According to r2SCAN with HSE06's shift, amorphous Ga23Sb30Te47 (remark: a learned potential made the glass) has an index of refraction at 1550 nm of 4.548.
According to r2SCAN with HSE06's shift, amorphous As46Ge20Se34 (remark: a learned potential made the glass) has an index of refraction at 1550 nm of 3.302.
According to r2SCAN with HSE06's shift, amorphous Ge32Se68 (remark: a learned potential made the glass) has an index of refraction at 1550 nm of 2.484.
According to r2SCAN with HSE06's shift, amorphous Ge28Se43Te29 (remark: a learned potential made the glass) has an index of refraction at 1550 nm of 3.022.
At the r2SCAN with HSE06's shift level, amorphous As46Ge24S30 (remark: a learned potential made the glass) shows an index of refraction at 1550 nm of 3.150.
According to r2SCAN with HSE06's shift, amorphous Ge8S83Te9 (remark: a learned potential made the glass) has an index of refraction at 1550 nm of 2.323.
At the r2SCAN with HSE06's shift level, amorphous As25Se18Te57 (remark: a learned potential made the glass) shows an index of refraction at 1550 nm of 4.357.
At the r2SCAN with HSE06's shift level, amorphous S40Si46Te14 (remark: a learned potential made the glass) shows an index of refraction at 1550 nm of 2.347.
According to r2SCAN with HSE06's shift, amorphous Ge48Sb20Te32 (remark: a learned potential made the glass) has an index of refraction at 1550 nm of 5.169.
At the r2SCAN with HSE06's shift level, amorphous As15Ge16S40Se29 (remark: a learned potential made the glass) shows an index of refraction at 1550 nm of 2.294.
At the r2SCAN with HSE06's shift level, amorphous Ge29Si9Sn12Te50 (remark: a learned potential made the glass) shows an index of refraction at 1550 nm of 4.360.
At the r2SCAN with HSE06's shift level, amorphous As6Sb50Se24Te20 (remark: a learned potential made the glass) shows an index of refraction at 1550 nm of 4.900.
According to r2SCAN with HSE06's shift, amorphous As0.25Se0.75 (remark: a learned potential made the glass) has an index of refraction at 1550 nm of 2.730.
According to r2SCAN with HSE06's shift, amorphous Si45Ge16Te20Se19 (remark: a learned potential made the glass) has an index of refraction at 1550 nm of 3.355.
According to r2SCAN with HSE06's shift, amorphous Ge29Sb5Se7Te59 (remark: a learned potential made the glass) has an index of refraction at 1550 nm of 4.536.
According to r2SCAN with HSE06's shift, amorphous Ge18Se38Te44 (remark: a learned potential made the glass) has an index of refraction at 1550 nm of 3.478.
At the r2SCAN with HSE06's shift level, amorphous Ge11In7S76Te6 (remark: a learned potential made the glass) shows an index of refraction at 1550 nm of 2.303.
According to r2SCAN with HSE06's shift, amorphous As31Se69 (remark: a learned potential made the glass) has an index of refraction at 1550 nm of 2.814.
According to r2SCAN with HSE06's shift, amorphous Ge33Se59Te8 (remark: a learned potential made the glass) has an index of refraction at 1550 nm of 2.669.
According to r2SCAN with HSE06's shift, amorphous Si14S44Te24Se18 (remark: a learned potential made the glass) has an index of refraction at 1550 nm of 2.793.
At the r2SCAN with HSE06's shift level, amorphous As0.1Se0.9 (remark: a learned potential made the glass) shows an index of refraction at 1550 nm of 2.677.
According to r2SCAN with HSE06's shift, amorphous Sn12Ga10Te52S26 (remark: a learned potential made the glass) has an index of refraction at 1550 nm of 4.156.
According to r2SCAN with HSE06's shift, amorphous Ge31Sb7Te32Se30 (remark: a learned potential made the glass) has an index of refraction at 1550 nm of 3.580.
At the r2SCAN with HSE06's shift level, amorphous Sb31Se57Si6Te6 (remark: a learned potential made the glass) shows an index of refraction at 1550 nm of 3.102.